First-principles data

non-crystalline InGaZnO4, O atom (bonded to 2 In, 1 Ga and 1 Zn; 3.42 Å from the defect) at an O vacancy (charge 0; the missing O was bonded to 2 In and 1 Zn; nearest metals Zn at 1.7 Å, In at 1.8 Å, In at 2.2 Å, Zn at 2.7 Å and Zn at 3.1 Å) | r²SCAN (remark: such values missed their lab check; a learned potential made the glass) | ¹⁷O quadrupolar coupling constant C_Q: -2.69 MHz | η (EFG): 0.13
non-crystalline In2O3, O atom (bonded to 4 In at 2.10 to 2.53 Å), non-defective cell, melt-quench realization 1 | LAK on r2SCAN geometries (remark: such values missed their lab check; a learned potential made the glass) | ¹⁷O quadrupolar coupling constant C_Q: 4.32 MHz